DFT results

RPBE on r2SCAN geometries predicts that the recoil ejection of HfCl4 from the surface of initially bare amorphous HfO2, then modified (O replaced by 2 Cl: 2.5 per nm²) (kick along the outward normal to the group HfCl4 as a whole with ligands that it shared with its neighbours, which has 2 Hf-O and 4 Cl-Hf bonds to the surface and whose Hf lies 2.38 Å below the highest atom, 1.19 nm² cell at 0 K) (remark: not checked against measurements; a learned potential made the glass) has a single-point removal energy of neutral HfCl₄ with no geometry optimization of 11.37 eV.